Relaxed structures from a DFT study of a neutral S atom on Si's site in clean Si(001)-2×1, with its top layer of P

They can include metastable forms and reference structures, such as a clean host or a free molecule. Learned potentials proposed many of the starting structures, and made any amorphous part.

A slab (H32P16SSi207), relaxed in r2SCAN+rVV10 with the first 64 atoms held:
256
Lattice="15.3748 0 0 0 15.3748 0 0 0 32.5" pbc="T T F"
H 1.133 1.922 6
H 2.711 1.922 6
H 4.977 1.922 6
H 6.554 1.922 6
H 8.82 1.922 6
H 10.398 1.922 6
H 12.664 1.922 6
H 14.242 1.922 6
H 1.133 5.766 6
H 2.711 5.766 6
H 4.977 5.766 6
H 6.554 5.766 6
H 8.82 5.766 6
H 10.398 5.766 6
H 12.664 5.766 6
H 14.242 5.766 6
H 1.133 9.609 6
H 2.711 9.609 6
H 4.977 9.609 6
H 6.554 9.609 6
H 8.82 9.609 6
H 10.398 9.609 6
H 12.664 9.609 6
H 14.242 9.609 6
H 1.133 13.453 6
H 2.711 13.453 6
H 4.977 13.453 6
H 6.554 13.453 6
H 8.82 13.453 6
H 10.398 13.453 6
H 12.664 13.453 6
H 14.242 13.453 6
Si 0 1.922 6.968
Si 3.844 1.922 6.968
Si 7.687 1.922 6.968
Si 11.531 1.922 6.968
Si 0 5.766 6.968
Si 3.844 5.766 6.968
Si 7.687 5.766 6.968
Si 11.531 5.766 6.968
Si 0 9.609 6.968
Si 3.844 9.609 6.968
Si 7.687 9.609 6.968
Si 11.531 9.609 6.968
Si 0 13.453 6.968
Si 3.844 13.453 6.968
Si 7.687 13.453 6.968
Si 11.531 13.453 6.968
Si 0 0 8.327
Si 3.844 0 8.327
Si 7.687 0 8.327
Si 11.531 0 8.327
Si 0 3.844 8.327
Si 3.844 3.844 8.327
Si 7.687 3.844 8.327
Si 11.531 3.844 8.327
Si 0 7.687 8.327
Si 3.844 7.687 8.327
Si 7.687 7.687 8.327
Si 11.531 7.687 8.327
Si 0 11.531 8.327
Si 3.844 11.531 8.327
Si 7.687 11.531 8.327
Si 11.531 11.531 8.327
Si 1.922 -0.001 9.681
Si 5.767 0 9.689
Si 9.609 0 9.678
Si 13.452 -0.001 9.689
Si 1.922 3.843 9.68
Si 5.766 3.844 9.689
Si 9.609 3.843 9.679
Si 13.452 3.843 9.69
Si 1.922 7.688 9.68
Si 5.766 7.688 9.689
Si 9.609 7.688 9.679
Si 13.452 7.688 9.69
Si 1.922 11.532 9.681
Si 5.767 11.531 9.689
Si 9.609 11.531 9.678
Si 13.452 11.532 9.689
Si 1.922 1.921 11.035
Si 9.61 1.921 11.032
Si 1.921 5.766 11.034
Si 9.61 5.766 11.032
Si 1.922 9.611 11.035
Si 9.61 9.61 11.032
Si 1.921 13.453 11.038
Si 9.607 13.453 11.032
Si 5.769 1.921 11.051
Si 13.452 1.92 11.052
Si 5.768 5.766 11.051
Si 13.451 5.766 11.051
Si 5.769 9.61 11.051
Si 13.452 9.611 11.052
Si 5.769 13.453 11.052
Si 13.446 13.453 11.052
Si 0.009 1.919 12.401
Si 3.837 1.92 12.4
Si 7.701 1.921 12.402
Si 11.518 1.92 12.402
Si 0.008 5.766 12.4
Si 3.835 5.766 12.399
Si 7.701 5.766 12.401
Si 11.518 5.766 12.402
Si 0.009 9.613 12.401
Si 3.837 9.611 12.399
Si 7.701 9.61 12.402
Si 11.518 9.611 12.402
Si 0.003 13.453 12.399
Si 3.839 13.453 12.402
Si 7.701 13.453 12.404
Si 11.512 13.453 12.405
Si 3.837 0 13.761
Si 7.711 0 13.764
Si 11.506 0.001 13.764
Si 0.01 3.842 13.757
Si 3.831 3.842 13.757
Si 7.71 3.843 13.759
Si 11.512 3.842 13.759
Si 0.01 7.69 13.757
Si 3.831 7.689 13.756
Si 7.71 7.688 13.759
Si 11.512 7.689 13.759
Si 0.009 11.535 13.761
Si 3.837 11.531 13.762
Si 7.71 11.531 13.764
Si 11.506 11.53 13.764
Si 0.009 15.371 13.761
Si 5.777 0 15.09
Si 13.442 0 15.086
Si 1.92 3.838 15.141
Si 5.771 3.842 15.08
Si 13.447 3.843 15.085
Si 1.92 7.693 15.141
Si 5.771 7.69 15.08
Si 13.447 7.688 15.085
Si 1.924 11.541 15.142
Si 5.777 11.531 15.091
Si 13.442 11.531 15.086
Si 1.924 15.364 15.141
Si 9.606 0.005 15.171
Si 9.611 3.843 15.16
Si 9.611 7.688 15.159
Si 9.607 11.526 15.171
Si 5.779 1.926 16.433
Si 13.429 1.922 16.431
Si 5.776 5.766 16.419
Si 13.44 5.766 16.428
Si 5.778 9.605 16.433
Si 13.429 9.609 16.43
Si 5.787 13.453 16.437
Si 13.452 13.453 16.43
Si 1.911 1.91 16.505
Si 9.606 1.931 16.549
Si 1.911 5.766 16.503
Si 9.621 5.766 16.531
Si 1.911 9.621 16.505
Si 9.606 9.6 16.549
Si 1.945 13.453 16.529
Si 9.617 13.453 16.541
Si 3.887 1.895 17.804
Si 15.312 1.907 17.811
Si 3.89 5.766 17.797
Si 7.645 5.766 17.832
Si 15.318 5.766 17.82
Si 3.888 9.636 17.805
Si 15.312 9.623 17.811
Si 3.926 13.453 17.85
Si 15.337 13.453 17.817
Si 7.632 1.938 17.871
Si 11.574 1.939 17.869
Si 11.583 5.766 17.858
Si 7.632 9.593 17.87
Si 11.574 9.593 17.868
Si 7.65 13.453 17.859
Si 11.59 13.453 17.852
Si 3.869 3.828 19.128
Si 3.871 7.703 19.129
Si 3.957 0.006 19.207
Si 7.64 0.008 19.217
Si 11.618 0.004 19.21
Si 15.265 3.828 19.157
Si 7.639 3.88 19.232
Si 11.577 3.863 19.242
Si 7.64 7.651 19.232
Si 11.579 7.67 19.242
Si 15.267 7.703 19.157
Si 3.956 11.525 19.207
Si 7.639 11.523 19.217
Si 11.617 11.528 19.21
Si 15.315 11.539 19.177
Si 15.315 15.367 19.177
Si 1.887 3.815 20.342
Si 1.888 7.716 20.342
Si 9.631 0.018 20.432
Si 1.942 11.538 20.375
Si 9.63 11.514 20.432
Si 1.943 15.367 20.375
Si 9.603 3.904 20.507
Si 9.605 7.629 20.506
Si 5.692 3.813 20.614
Si 5.694 7.718 20.615
Si 5.808 0.037 20.734
Si 13.462 3.846 20.707
Si 13.463 7.685 20.707
Si 5.807 11.494 20.735
Si 13.485 11.539 20.696
Si 13.485 15.368 20.696
Si 1.778 5.765 21.562
Si 1.952 1.913 21.654
Si 9.649 1.94 21.728
Si 1.953 9.618 21.654
Si 9.65 9.593 21.728
Si 1.954 13.453 21.67
Si 9.636 13.453 21.694
S 5.45 5.764 21.836
Si 9.519 5.767 21.902
Si 13.5 1.91 22.105
Si 13.466 5.766 22.127
Si 13.501 9.622 22.105
Si 5.815 13.453 22.145
Si 13.483 13.453 22.123
Si 5.849 1.983 22.186
Si 5.848 9.548 22.188
Si 3.487 5.765 23.052
Si 0.26 1.917 23.224
Si 3.668 1.919 23.206
Si 0.211 5.766 23.23
Si 0.261 9.615 23.223
Si 3.668 9.612 23.207
Si 0.253 13.453 23.235
Si 3.663 13.453 23.231
Si 11.349 13.453 23.25
Si 11.4 1.917 23.256
Si 11.378 5.767 23.27
Si 11.402 9.614 23.256
Si 7.953 13.453 23.278
Si 8.007 1.998 23.357
Si 8.008 9.537 23.358
Si 7.951 5.769 23.639
P 3.143 3.879 24.422
P 3.146 7.652 24.422
P 0.814 0.004 24.504
P 3.111 0.008 24.498
P 0.843 3.85 24.473
P 0.844 7.682 24.473
P 0.812 11.528 24.505
P 3.109 11.523 24.499
P 10.819 11.537 24.524
P 10.819 15.369 24.524
P 8.522 0.001 24.553
P 10.999 3.806 24.56
P 11.002 7.727 24.561
P 8.521 11.532 24.553
P 8.726 3.823 24.714
P 8.73 7.711 24.714

A slab (H32P16SSi207), relaxed in r2SCAN+rVV10 with the first 64 atoms held:
256
Lattice="15.3748 0 0 0 15.3748 0 0 0 32.5" pbc="T T F"
H 1.133 1.922 6
H 2.711 1.922 6
H 4.977 1.922 6
H 6.554 1.922 6
H 8.82 1.922 6
H 10.398 1.922 6
H 12.664 1.922 6
H 14.242 1.922 6
H 1.133 5.766 6
H 2.711 5.766 6
H 4.977 5.766 6
H 6.554 5.766 6
H 8.82 5.766 6
H 10.398 5.766 6
H 12.664 5.766 6
H 14.242 5.766 6
H 1.133 9.609 6
H 2.711 9.609 6
H 4.977 9.609 6
H 6.554 9.609 6
H 8.82 9.609 6
H 10.398 9.609 6
H 12.664 9.609 6
H 14.242 9.609 6
H 1.133 13.453 6
H 2.711 13.453 6
H 4.977 13.453 6
H 6.554 13.453 6
H 8.82 13.453 6
H 10.398 13.453 6
H 12.664 13.453 6
H 14.242 13.453 6
Si 0 1.922 6.968
Si 3.844 1.922 6.968
Si 7.687 1.922 6.968
Si 11.531 1.922 6.968
Si 0 5.766 6.968
Si 3.844 5.766 6.968
Si 7.687 5.766 6.968
Si 11.531 5.766 6.968
Si 0 9.609 6.968
Si 3.844 9.609 6.968
Si 7.687 9.609 6.968
Si 11.531 9.609 6.968
Si 0 13.453 6.968
Si 3.844 13.453 6.968
Si 7.687 13.453 6.968
Si 11.531 13.453 6.968
Si 0 0 8.327
Si 3.844 0 8.327
Si 7.687 0 8.327
Si 11.531 0 8.327
Si 0 3.844 8.327
Si 3.844 3.844 8.327
Si 7.687 3.844 8.327
Si 11.531 3.844 8.327
Si 0 7.687 8.327
Si 3.844 7.687 8.327
Si 7.687 7.687 8.327
Si 11.531 7.687 8.327
Si 0 11.531 8.327
Si 3.844 11.531 8.327
Si 7.687 11.531 8.327
Si 11.531 11.531 8.327
Si 1.922 -0.001 9.679
Si 5.766 0 9.69
Si 9.609 0 9.679
Si 13.453 0 9.69
Si 1.922 3.844 9.678
Si 5.766 3.844 9.689
Si 9.609 3.844 9.679
Si 13.453 3.844 9.689
Si 1.922 7.687 9.678
Si 5.766 7.687 9.689
Si 9.609 7.687 9.679
Si 13.453 7.687 9.689
Si 1.922 11.532 9.679
Si 5.766 11.531 9.69
Si 9.609 11.531 9.679
Si 13.453 11.531 9.69
Si 1.922 1.922 11.031
Si 9.609 1.922 11.032
Si 1.922 5.766 11.033
Si 9.609 5.766 11.033
Si 1.922 9.609 11.031
Si 9.609 9.609 11.032
Si 1.922 13.453 11.036
Si 9.609 13.453 11.034
Si 5.766 1.922 11.052
Si 13.453 1.922 11.052
Si 5.766 5.766 11.052
Si 13.453 5.765 11.052
Si 5.766 9.609 11.052
Si 13.453 9.609 11.052
Si 5.766 13.453 11.053
Si 13.452 13.453 11.053
Si 0.012 1.922 12.399
Si 3.832 1.923 12.399
Si 7.7 1.922 12.401
Si 11.519 1.922 12.401
Si 0.011 5.765 12.401
Si 3.833 5.766 12.401
Si 7.699 5.766 12.401
Si 11.52 5.765 12.401
Si 0.012 9.608 12.399
Si 3.832 9.609 12.399
Si 7.699 9.609 12.401
Si 11.519 9.609 12.401
Si 0.009 13.452 12.403
Si 3.834 13.453 12.403
Si 7.699 13.453 12.404
Si 11.519 13.453 12.404
Si 0.016 0.003 13.76
Si 3.827 0.003 13.76
Si 7.706 0.002 13.761
Si 11.512 0.002 13.761
Si 0.018 3.843 13.759
Si 3.825 3.843 13.759
Si 7.705 3.844 13.76
Si 11.513 3.844 13.761
Si 0.018 7.688 13.759
Si 3.825 7.688 13.759
Si 7.705 7.687 13.761
Si 11.513 7.687 13.76
Si 0.016 11.528 13.76
Si 3.828 11.528 13.76
Si 7.706 11.529 13.761
Si 11.512 11.529 13.761
Si 5.767 0.006 15.082
Si 13.452 0.005 15.082
Si 5.765 3.842 15.08
Si 13.453 3.842 15.08
Si 5.765 7.69 15.08
Si 13.453 7.689 15.08
Si 5.767 11.526 15.081
Si 13.452 11.525 15.082
Si 1.922 -0.001 15.153
Si 9.609 0.002 15.158
Si 1.922 3.844 15.154
Si 9.609 3.844 15.156
Si 1.921 7.687 15.154
Si 9.609 7.687 15.156
Si 1.922 11.532 15.153
Si 9.609 11.529 15.158
Si 5.768 1.927 16.432
Si 13.451 1.926 16.431
Si 5.76 5.766 16.42
Si 13.459 5.765 16.419
Si 5.767 9.605 16.431
Si 13.45 9.604 16.432
Si 5.759 13.453 16.414
Si 13.459 13.453 16.414
Si 1.922 1.921 16.525
Si 9.61 1.926 16.535
Si 1.922 5.766 16.527
Si 9.609 5.766 16.53
Si 1.921 9.61 16.525
Si 9.609 9.605 16.535
Si 1.922 13.453 16.527
Si 9.609 13.453 16.529
Si 3.896 1.919 17.831
Si 7.641 1.928 17.846
Si 11.578 1.929 17.845
Si 15.323 1.918 17.831
Si 3.898 5.765 17.832
Si 7.625 5.766 17.826
Si 11.593 5.765 17.826
Si 15.32 5.766 17.832
Si 3.895 9.613 17.831
Si 7.641 9.602 17.845
Si 11.577 9.603 17.846
Si 15.322 9.612 17.831
Si 3.899 13.453 17.83
Si 7.621 13.453 17.82
Si 11.597 13.452 17.82
Si 15.319 13.453 17.831
Si 3.922 -0.001 19.19
Si 3.915 3.842 19.187
Si 15.302 3.841 19.185
Si 7.587 3.862 19.199
Si 11.631 3.862 19.2
Si 3.916 7.69 19.185
Si 7.587 7.669 19.2
Si 11.631 7.669 19.199
Si 15.303 7.689 19.187
Si 3.923 11.533 19.192
Si 7.594 11.537 19.184
Si 11.624 11.537 19.184
Si 15.296 11.532 19.191
Si 7.594 15.369 19.184
Si 11.625 15.369 19.184
Si 15.296 15.373 19.192
Si 9.609 3.736 20.331
Si 9.609 7.796 20.33
Si 9.609 11.563 20.339
Si 9.61 15.344 20.339
Si 1.922 3.841 20.383
Si 1.922 7.69 20.383
Si 1.922 11.534 20.381
Si 1.922 15.372 20.381
Si 5.749 3.832 20.699
Si 13.469 3.832 20.699
Si 5.749 7.699 20.7
Si 13.469 7.699 20.699
Si 5.762 11.538 20.703
Si 13.457 11.537 20.703
Si 5.761 15.369 20.703
Si 13.457 15.368 20.703
S 9.609 5.765 21.537
Si 9.609 1.869 21.621
Si 9.61 9.662 21.621
Si 9.609 13.453 21.647
Si 1.922 1.919 21.663
Si 1.922 5.766 21.659
Si 1.922 9.612 21.663
Si 1.922 13.453 21.666
Si 5.765 1.915 22.12
Si 13.453 1.914 22.12
Si 5.751 5.766 22.082
Si 13.468 5.765 22.082
Si 5.766 9.617 22.12
Si 13.453 9.616 22.12
Si 5.769 13.453 22.128
Si 13.449 13.452 22.128
Si 0.224 1.917 23.231
Si 3.62 1.918 23.231
Si 7.929 1.885 23.189
Si 11.288 1.887 23.189
Si 0.226 5.766 23.238
Si 3.618 5.765 23.238
Si 7.928 5.764 23.164
Si 11.29 5.766 23.164
Si 0.224 9.613 23.231
Si 3.62 9.614 23.231
Si 7.93 9.644 23.189
Si 11.289 9.646 23.189
Si 0.221 13.453 23.232
Si 3.623 13.452 23.232
Si 7.918 13.453 23.224
Si 11.3 13.453 23.225
P 8.476 3.875 24.365
P 10.744 3.875 24.363
P 8.475 7.655 24.362
P 10.742 7.656 24.364
P 0.773 -0.001 24.504
P 3.071 -0.001 24.503
P 8.462 0.002 24.487
P 10.756 0.001 24.486
P 0.772 3.841 24.503
P 3.071 3.841 24.505
P 0.773 7.69 24.505
P 3.071 7.689 24.503
P 0.773 11.532 24.503
P 3.07 11.532 24.504
P 8.462 11.53 24.485
P 10.756 11.529 24.487

A slab (H32P16SSi207), relaxed in r2SCAN+rVV10 with the first 64 atoms held:
256
Lattice="15.3748 0 0 0 15.3748 0 0 0 32.5" pbc="T T F"
H 1.133 1.922 6
H 2.711 1.922 6
H 4.977 1.922 6
H 6.554 1.922 6
H 8.82 1.922 6
H 10.398 1.922 6
H 12.664 1.922 6
H 14.242 1.922 6
H 1.133 5.766 6
H 2.711 5.766 6
H 4.977 5.766 6
H 6.554 5.766 6
H 8.82 5.766 6
H 10.398 5.766 6
H 12.664 5.766 6
H 14.242 5.766 6
H 1.133 9.609 6
H 2.711 9.609 6
H 4.977 9.609 6
H 6.554 9.609 6
H 8.82 9.609 6
H 10.398 9.609 6
H 12.664 9.609 6
H 14.242 9.609 6
H 1.133 13.453 6
H 2.711 13.453 6
H 4.977 13.453 6
H 6.554 13.453 6
H 8.82 13.453 6
H 10.398 13.453 6
H 12.664 13.453 6
H 14.242 13.453 6
Si 0 1.922 6.968
Si 3.844 1.922 6.968
Si 7.687 1.922 6.968
Si 11.531 1.922 6.968
Si 0 5.766 6.968
Si 3.844 5.766 6.968
Si 7.687 5.766 6.968
Si 11.531 5.766 6.968
Si 0 9.609 6.968
Si 3.844 9.609 6.968
Si 7.687 9.609 6.968
Si 11.531 9.609 6.968
Si 0 13.453 6.968
Si 3.844 13.453 6.968
Si 7.687 13.453 6.968
Si 11.531 13.453 6.968
Si 0 0 8.327
Si 3.844 0 8.327
Si 7.687 0 8.327
Si 11.531 0 8.327
Si 0 3.844 8.327
Si 3.844 3.844 8.327
Si 7.687 3.844 8.327
Si 11.531 3.844 8.327
Si 0 7.687 8.327
Si 3.844 7.687 8.327
Si 7.687 7.687 8.327
Si 11.531 7.687 8.327
Si 0 11.531 8.327
Si 3.844 11.531 8.327
Si 7.687 11.531 8.327
Si 11.531 11.531 8.327
Si 5.766 0 9.689
Si 9.609 -0.001 9.679
Si 13.453 0 9.689
Si 1.922 3.843 9.68
Si 5.766 3.843 9.689
Si 9.609 3.843 9.679
Si 13.453 3.843 9.689
Si 1.922 7.688 9.68
Si 5.766 7.688 9.689
Si 9.609 7.688 9.679
Si 13.453 7.688 9.689
Si 1.923 11.533 9.68
Si 5.766 11.531 9.689
Si 9.609 11.532 9.679
Si 13.453 11.531 9.689
Si 1.922 15.373 9.681
Si 1.923 1.92 11.033
Si 9.608 1.921 11.032
Si 1.923 5.766 11.033
Si 9.608 5.766 11.032
Si 1.923 9.611 11.033
Si 9.608 9.61 11.032
Si 1.925 13.453 11.04
Si 9.607 13.453 11.034
Si 5.766 1.921 11.051
Si 13.453 1.921 11.052
Si 5.765 5.766 11.051
Si 13.453 5.766 11.051
Si 5.766 9.61 11.051
Si 13.453 9.61 11.052
Si 5.766 13.453 11.053
Si 13.451 13.453 11.052
Si 0.012 1.919 12.4
Si 3.834 1.92 12.401
Si 7.698 1.921 12.401
Si 11.519 1.92 12.399
Si 0.011 5.766 12.4
Si 3.834 5.765 12.402
Si 7.698 5.766 12.4
Si 11.519 5.766 12.399
Si 0.012 9.612 12.401
Si 3.834 9.611 12.401
Si 7.698 9.61 12.401
Si 11.519 9.611 12.399
Si 0.008 13.453 12.402
Si 3.839 13.453 12.409
Si 7.697 13.453 12.404
Si 11.518 13.453 12.402
Si 0.014 -0.001 13.762
Si 3.833 0.003 13.767
Si 7.702 0.001 13.763
Si 11.51 0 13.761
Si 0.021 3.842 13.756
Si 3.828 3.842 13.759
Si 7.702 3.844 13.758
Si 11.513 3.843 13.756
Si 0.021 7.689 13.756
Si 3.828 7.689 13.759
Si 7.702 7.688 13.758
Si 11.513 7.688 13.756
Si 0.014 11.532 13.762
Si 3.833 11.528 13.767
Si 7.702 11.53 13.763
Si 11.51 11.531 13.761
Si 5.772 0.007 15.097
Si 13.447 -0.001 15.085
Si 5.766 3.843 15.084
Si 13.454 3.84 15.074
Si 5.766 7.689 15.084
Si 13.454 7.691 15.074
Si 5.772 11.524 15.097
Si 13.447 11.532 15.085
Si 9.605 -0.001 15.157
Si 1.924 3.843 15.153
Si 9.608 3.842 15.151
Si 1.924 7.688 15.153
Si 9.608 7.689 15.151
Si 1.923 11.533 15.152
Si 9.606 11.532 15.158
Si 1.922 15.373 15.152
Si 5.773 1.933 16.446
Si 13.449 1.924 16.426
Si 5.756 5.766 16.424
Si 13.465 5.766 16.409
Si 5.773 9.598 16.446
Si 13.449 9.607 16.426
Si 5.765 13.453 16.433
Si 13.445 13.453 16.431
Si 1.925 1.919 16.523
Si 9.604 1.924 16.53
Si 1.93 5.766 16.525
Si 9.607 5.766 16.52
Si 1.925 9.612 16.522
Si 9.604 9.608 16.529
Si 1.925 13.453 16.528
Si 9.602 13.453 16.534
Si 3.893 1.925 17.84
Si 11.576 1.918 17.835
Si 15.322 1.916 17.826
Si 3.898 5.766 17.845
Si 7.629 5.766 17.824
Si 11.594 5.766 17.809
Si 15.327 5.766 17.824
Si 3.893 9.606 17.84
Si 11.576 9.613 17.835
Si 15.322 9.614 17.826
Si 3.898 13.453 17.843
Si 7.629 13.453 17.845
Si 11.575 13.453 17.843
Si 15.321 13.453 17.829
Si 7.647 1.936 17.864
Si 7.647 9.596 17.863
Si 3.921 0.003 19.2
Si 7.599 0.003 19.206
Si 11.6 0.004 19.202
Si 3.928 3.841 19.203
Si 15.308 3.84 19.176
Si 7.593 3.878 19.222
Si 11.633 3.856 19.18
Si 3.929 7.69 19.203
Si 7.593 7.653 19.223
Si 11.634 7.675 19.18
Si 15.309 7.691 19.176
Si 3.921 11.528 19.2
Si 7.599 11.529 19.206
Si 11.6 11.528 19.202
Si 15.297 11.533 19.188
Si 15.296 15.372 19.188
Si 1.918 0.001 20.392
Si 9.598 0.028 20.399
Si 1.92 3.844 20.389
Si 9.633 3.882 20.367
Si 1.921 7.687 20.389
Si 9.634 7.65 20.368
Si 1.918 11.53 20.392
Si 9.598 11.504 20.399
Si 5.758 0.011 20.724
Si 13.472 3.835 20.691
Si 5.753 3.876 20.738
Si 5.754 7.655 20.738
Si 13.472 7.696 20.691
Si 5.758 11.521 20.724
Si 13.454 11.535 20.7
Si 13.453 15.371 20.7
S 9.607 5.766 21.617
Si 1.917 1.923 21.675
Si 9.581 1.966 21.702
Si 1.88 5.765 21.672
Si 1.918 9.608 21.675
Si 9.581 9.567 21.702
Si 1.918 13.453 21.675
Si 9.604 13.453 21.675
Si 5.761 1.937 22.14
Si 13.462 1.917 22.113
Si 13.447 5.766 22.084
Si 5.761 9.594 22.14
Si 13.462 9.614 22.114
Si 5.758 13.453 22.131
Si 13.452 13.453 22.125
Si 5.796 5.765 22.189
Si 0.216 1.922 23.24
Si 3.614 1.932 23.246
Si 11.32 1.929 23.215
Si 0.189 5.766 23.246
Si 3.605 5.765 23.2
Si 11.27 5.767 23.157
Si 0.216 9.609 23.24
Si 3.614 9.599 23.247
Si 11.32 9.605 23.215
Si 0.216 13.453 23.241
Si 3.616 13.453 23.246
Si 7.902 13.453 23.239
Si 11.31 13.453 23.237
Si 7.89 1.954 23.288
Si 7.89 9.578 23.288
Si 7.177 5.766 24.23
P 10.76 3.887 24.411
P 10.762 7.646 24.411
P 0.763 0 24.515
P 3.061 0.003 24.515
P 8.456 0.002 24.499
P 10.754 0.016 24.506
P 0.753 3.843 24.514
P 3.053 3.859 24.501
P 0.754 7.688 24.514
P 3.055 7.671 24.501
P 0.763 11.531 24.514
P 3.061 11.528 24.515
P 8.455 11.531 24.499
P 10.753 11.517 24.507
P 8.485 3.798 24.614
P 8.487 7.736 24.615
